Computed values

[harmonic transition-state theory on optB88-vdW//rev-vdW-DF2] reaction Sc(Me-amd)Cp2* → Sc(Me-amd)(Cp)* + (Cp)* on Al/Sc-terminated Al3Sc(111) precovered with 2.0 (Cp) per nm², 2.03 nm² cell, Me-amd: N,N'-dimethylacetamidinate (remark: the same calculation in rev-vdW-DF2 missed its lab check on clean surfaces' barriers; the path may rise further; any barrier to entering the layer is left out; only an estimate, as no saddle converged; may be too fast, as any rise to the separated fragments isn't counted): log10 of the reactive uptake coefficient at 300 °C, excluding site blocking by the layer = -1.8
[PBE0-D3(BJ)/SMD//B3LYP-D4] cleavage of the Si–N bond of the silicon nitride cluster model Si(NHSiH3)2(NH2)-NHSiH3 by HF in aqueous solution, 3 extra explicit H2O, [etchant] = 1 M, associative pathway (remark: this method missed its lab check; the change with temperature is unreliable; probably overstates the barrier, as another protonated group would leave first; ωB97M-V's Si-N barriers are far below those from measured etch rates): log10 of the Eyring rate constant per bond (s⁻¹) at 80 °C and 1 M etchant = 2.9
[optB88-vdW//rev-vdW-DF2] reaction Ta(N(CH3)2)5(g) + 6 NH3(g) → TaN(s) + 10 HCN(g) + 19 H2(g) (remark: this method missed its lab check, putting depositions too far uphill): reaction energy (electronic) = 21.04 eV, free energy of reaction, ΔG_r, at 200 °C and a partial pressure of 1 bar for each gas = 2.44 eV, free energy of reaction, ΔG_r, at 300 °C and a partial pressure of 1 bar for each gas = -0.51 eV, free energy of reaction, ΔG_r, at 400 °C and a partial pressure of 1 bar for each gas = -3.50 eV
[r2SCAN molecular dynamics] fluorinated wurtzite ZnO(0001), with 5.6 bridging F per nm², recoil ejection of ZnF from the surface, Zn at z_top − 1.10 Å (z_top = highest atom), ZnF kicked as one unit along the outward normal with its shared ligands, bonded to the surface via 3 Zn-O, 1 Zn-F and 2 F-Zn, A = 1.08 nm², T = 0 K (remark: not checked against measurements; may be off, as the trajectory didn't conserve energy well): estimated final outward KE of escaped ZnF2 following a recoil of 6.233 eV = 0.13 eV
[DFT-PBEsol] individual Ni adatom on Cu(100) at +3% (tensile) in-plane biaxial strain (remark: the same calculation in r2SCAN+rVV10 missed its lab check on metal adatoms): E_ads (vs. isolated atom, negative = bound) = -4.147 eV
[r2SCAN on HSE06 geometries] aluminum nitride, Va_N-S_N, charge +1, spin 1/2, about C1 symmetry, nucleus: Al with 3 N at 1.87 to 1.89 Å, 3.12 Å from the atom with the most spin (remark: the isotropic part lacks core polarization): isotropic hyperfine parameter a for ²⁷Al = 169 MHz, b(²⁷Al) = (A_∥ − A_iso)/2 = 13.7 MHz
[RPBE on r2SCAN geometries] titanium diboride [P6/mmm], Be_i center (remark: not checked against measurements; may not be converged with the cell's size; it pushes an atom of B off its site): solution energy of Be relative to bulk Be = 5.87 eV
[DFT-r2SCAN] amorphous oxide of In and Zn in the atomic ratio 1:2, Zn atom (bonded to 3 O; to 4 O without the defect; 2.21 Å from the defect) at an O vacancy holding two H (charge +2; as one H on metal and a hydroxyl; the missing O was bonded to 1 In and 3 Zn; nearest metals Zn at 1.9 Å, Zn at 2.0 Å, In at 2.2 Å, Zn at 2.2 Å and Zn at 2.8 Å) (remark: such values missed their lab check; a learned potential made the glass): ⁶⁷Zn NMR quadrupolar coupling parameter C_Q = 56.1 MHz, electric field gradient asymmetry parameter = 0.34
[HSE06-D3(BJ)//r2SCAN+rVV10 with a ωB97M-V cluster correction] (101) face of α-cristobalite (SiO2) bearing 4.9 single silanols (≡Si–OH) per square nanometre, reaction O-Mg(C5H5)* + N2H4 → O-Mg(NHNH2)* + CpH (co-reactant's ligand exchange; following O-H* + MgCp2 → O-Mg(C5H5)* + CpH; the grafted Mg is bonded to one O and one OH of the surface), cell area 1.63 nm² (remark: not checked against measurements): reactant adsorption energy (negative if bound) = -1.10 eV
[r2SCAN ΔSCF on r2SCAN+rVV10 geometries] bare Pt(111), C atom (bonded to N and 2 C, and to Pt of the surface) of intact adsorbed aniline, coverage 0.94 per nm² (remark: its lab check passed, but had no case like this): C 1s BE (vs. E_F, one-point calibration to experiment) = 285.54 eV
[rev-vdW-DF2] clean (0001) surface of the β polymorph of Si3N4, band of the antisymmetric C-H stretch of CH3 bonded to N (the 2nd highest in wavenumber of 3 such; one mode per cell) at the reacting site after the step SiMe3(NMe2) → SiMe3* + NMe2*, 1.5 nm² surface cell (remark: not checked against measurements; the product may have lower forms): IR band intensity per simulation cell (electric field along the surface normal) = 4.4 km/mol
[r2SCAN molecular dynamics] freely suspended single-layer graphene, one impact of a neutral 25 eV Ar atom, normal impact, aim point at in-plane distances of 0.76 and 0.86 Å from two outermost-layer C atoms, sample at 0 K, depths referenced to the topmost host atom, negative outward (remark: one trajectory, not a mean): depth of the incident particle at 74.2 fs = -1.50 Å, depth of the incident particle at 99.3 fs = -2.11 Å
[DFT-r2SCAN] amorphous mixed oxide of indium, gallium and zinc in the atomic proportions 5:1:3, O atom (bonded to 2 Ga and 1 Zn; to 2 Ga and 2 Zn without the defect; 3.52 Å from the defect) at interstitial H (charge -1; as a hydroxyl; nearest metals Zn at 2.4 Å, Zn at 2.5 Å, In at 2.7 Å, In at 3.0 Å and Zn at 3.1 Å) (remark: not checked against measurements; a learned potential made the glass; it may ionize in a larger cell; metals trap two of the electrons, and in HSE06 such forms are almost never as stable as charge +1; without the cell's charged background, about 0.2 eV higher per unit of positive charge; with the core hole its sign may differ): initial-state ΔBE(O 1s) vs. the O mean in the defect-free film = -0.52 eV, ΔE_B(O 1s, initial state) with respect to the same site in the defect-free cell = -0.93 eV
[DD-RSH-CAM] Al2SbAs [P-4m2], Cl_As center, chemically ordered alloy: max. stable charge state q = 2 e, minimum stable charge q_min = 0.00 e
[r2SCAN + T-matrix and Boltzmann transport] diamond cubic Si [Fd-3m], interstitial Al, charge +2, 1 unpaired electron, no free-carrier scattering, 1e20 defects/cm³ (remark: this method missed its lab check on dopants that give free carriers; leaves out scattering by the defect's spin or reorientation): κ_lat at 300 K with boundary scattering (L = 20 nm) = 14.0 W m⁻¹ K⁻¹, κ_lat at 300 K with boundary scattering (L = 100 nm) = 29.2 W m⁻¹ K⁻¹, κ_lat at 300 K with boundary scattering (L = 1000 nm) = 53.9 W m⁻¹ K⁻¹
[optB88-vdW//rev-vdW-DF2] reaction Ti(N(CH3)2)2Cl2* → Ti(N(CH3)2)Cl2* + N(CH3)2* on Al-terminated Al3Ti(110) precovered with 5.0 C2H5 per nm², supercell area of 1.4 nm² (remark: the same calculation in rev-vdW-DF2 missed its lab check on clean surfaces' barriers; the barrier may be too high, as the path starts above the reactants' lowest state; the saddle has no imaginary mode on a rigid slab; the program warned about an electronic state; the layer rearranges into a higher form than its reference, and a lower one may exist): E_a from the adsorbed reactant = 2.44 eV, saddle-point energy with respect to the gaseous reactant = 1.70 eV
[harmonic transition-state theory on RPBE//rev-vdW-DF2] H2O* dissociation into OH* + H* on the Mo(110) surface at an acac coverage of 2.3 nm⁻², 1.75 nm² cell, acac: acetylacetonate (remark: the layer has a lower arrangement that the search missed; the barrier may be too high, as the path starts above the reactants' lowest state): log10 of the rate constant of the forward reaction in s⁻¹ at 200 °C = 5.3, log10 of the rate constant of the forward reaction in s⁻¹ at 300 °C = 6.7, log10 of the rate constant of the forward reaction in s⁻¹ at 400 °C = 7.7
[DFT-r2SCAN] oxygen interstitial defect in amorphous In-Ga-Zn oxide of metal composition In:Ga:Zn = 1:3:6, at the position where it settles into a peroxide moiety at charge 0, one O bridging Zn atoms at 1.96 and 1.98 Å, the other bridging Zn atoms at 2.01 and 2.07 Å (remark: a learned potential made the glass; not checked against measurements, and a related check on crystals missed; a single hole may be bound too weakly; one site in one model; includes a lasting rearrangement of the glass): (-/0) level's depth below the conduction band minimum = 1.07 eV, (-/0) level relative to the valence band maximum = 0.48 eV
[DD-RSH-CAM] ferroelectric LN, Se_O center (remark: a less sure level): (2+/4+) level relative to the valence band maximum = 3.24 eV, (2+/4+) level's depth below the conduction band minimum = 2.95 eV, (0/2+) level relative to the valence band maximum = 3.72 eV, (0/2+) level's depth below the conduction band minimum = 2.48 eV
[DFT-HSE06] cassiterite (stannic oxide), Va_O-Ga_Sn, charge +2, spin 1/2, about Cs symmetry, nucleus: Sn with 6 O at 2.02 to 2.20 Å, 2.2 Å from the atom with the most spin: Voronoi spin population of the atom = -0.006 electrons, net s-electron spin within the atom's projector augmented-wave sphere = -0.003 electrons, p-orbital spin population in the atom's PAW sphere = -0.006 electrons, d contribution to the site's PAW-sphere spin magnetisation = -0.003 electrons, f-orbital spin population in the atom's PAW sphere = 0.001 electrons
[PBEsol on HSE06 geometries] monoclinic zirconium dioxide [P2_1/c], F_i-Nb_Zr, charge +1, spin 1/2, about C1 symmetry, nucleus: Zr with 7 O at 2.07 to 2.26 Å, 2.2 Å from the atom with the most spin (remark: a lower, rearranged state exists; the isotropic part is numerically unsure by about 3 MHz; the isotropic part lacks core polarization): isotropic hyperfine parameter a for zirconium-91 = 8.10 MHz
[LAK on r2SCAN geometries] Si-substituted GaAlAs2 (P-4m2, 3.12% of Ga atoms replaced, dopant density 3.4×10²⁰ cm⁻³), ordered alloy supercell, periodic charge-neutral doping, pristine r2SCAN lattice constants, SOC not included (remark: not checked against measurements; the band is ill-defined at some k-points): relative band velocity at E_F (doped/undoped, with the dopant-array band-folding correction) = 0.98, Fermi-surface spectral weight of the unfolded band = 81 %, projection of the band onto Si atoms at the Fermi surface = 7.7 %, wavefunction weight of the undoped band on the replaced atom at k_F = 1.6 %
[HSE06 ΔSCF on r2SCAN geometries] amorphous InGaZnO4 (cooled at 3 K/ps), Ga atom (with a share of the trapped electrons; neighbours O at 1.86, 1.91 and 1.95 Å; nearest metal Ga at 2.35 Å; 1.95 Å from the defect) at an O vacancy holding one H (charge -1; as H on metal; the missing O was bonded to 3 Ga; nearest metals Ga at 1.7 Å, Ga at 2.0 Å, Ga at 2.2 Å, Ga at 3.0 Å and Zn at 3.3 Å) (remark: not checked against measurements; a learned potential made the glass; metals trap two of the electrons, and in HSE06 such forms are almost never as stable as charge +1; without the cell's charged background, about 0.2 eV higher per unit of positive charge): Ga 2p core-level shift (CLS) from the mean Ga binding energy in the pristine film = -0.15 eV
[PBEsol on HSE06 geometries] alpha-Al2O3 [R-3c], interstitial Co, charge +2, spin 3/2, about Ci symmetry, nucleus: Al with 6 O at 1.83 to 2.03 Å, 3.7 Å from the atom with the most spin, mean of 2 alike (remark: the isotropic part lacks core polarization): isotropic hyperfine parameter a for ²⁷Al = 1.84 MHz, b(²⁷Al) = (A_∥ − A_iso)/2 = 0.52 MHz